First-principles data

Q: What does LAK on r2SCAN geometries give for an H atom (neighbours In at 1.89 Å (which has 4 O), In at 1.99 Å (5 O); nearest O at 2.59 and 2.83 Å) at an O vacancy holding one H (charge 0; as H on metal; the missing O was bonded to 2 In and 1 Ga; nearest metals Ga at 2.0 Å, In at 2.0 Å, In at 2.1 Å, In at 3.7 Å and Ga at 3.7 Å) in amorphous InGaO_x (In/Ga = 1/1) (remark: not checked against measurements; a learned potential made the glass; it may ionize in a larger cell; this form is never the stable one in HSE06)?
A: The one-third of the trace of the ¹H hyperfine tensor is 126 MHz, the ¹H hyperfine coupling tensor principal component (smallest in magnitude) is 122 MHz, the principal hyperfine parameter Aii of ¹H (second largest in magnitude) is 124 MHz and the strongest principal hyperfine coupling to the hydrogen-1 nucleus is 133 MHz.